First-principles data

SrY3Te3I2 (P3m1) was studied in r2SCAN+rVV10, where its reflectance contrast between polarisations at 555 nm equals 2 points.
Within r2SCAN, Mg3VO2N2 (R-3m) is found to have a reflectance contrast between polarisations at 555 nm of 3 points.
DyAl2C2 (P-3m1) was studied in r2SCAN, where its reflectance contrast between polarisations at 555 nm equals 44 points.
Within r2SCAN, Mg4Ti2O5N (P-3m1) is found to have a reflectance contrast between polarisations at 555 nm of 5 points.
AlTi4Si2N8 (P63mc) was studied in r2SCAN, where its reflectance contrast between polarisations at 555 nm equals 1 points.
spinel LiTi2O4 (Fd-3m) was studied in r2SCAN, where its reflectance contrast between polarisations at 555 nm equals 0 points.
KMo3Se3 (P63/m) was studied in r2SCAN, where its reflectance contrast between polarisations at 555 nm equals 19 points.
K6ScHf2Te6Cl3 (P-31m) (wavelength: 555, thickness: 200) was studied in r2SCAN+rVV10, where its reflectance contrast between polarisations at 555 nm equals 3 points.
K4NaAlP2 (Ibam) was studied in r2SCAN, where its reflectance contrast between polarisations at 555 nm equals 11 points.
Ti2Nb2W3Si4N13 (P3m1) (wavelength: 555, thickness: 200) was studied in PBEsol, where its reflectance contrast between polarisations at 555 nm equals 1 points.
Ca2La2TeSe3 (R-3m) was studied in r2SCAN+rVV10, where its reflectance contrast between polarisations at 555 nm equals 0 points.
Within r2SCAN, W3O7N (Amm2) is found to have a reflectance contrast between polarisations at 555 nm of 8 points.
Within r2SCAN, Rb6GaP2 (Ibam) (wavelength: 555, thickness: 200) is found to have a reflectance contrast between polarisations at 555 nm of 7 points.
KCr3S3 (Fmmm) was studied in r2SCAN, where its reflectance contrast between polarisations at 555 nm equals 6 points.
Y3N2S (P-3m1) was studied in r2SCAN, where its reflectance contrast between polarisations at 555 nm equals 11 points.
KMo4O6 (P4/mbm) was studied in r2SCAN, where its reflectance contrast between polarisations at 555 nm equals 11 points.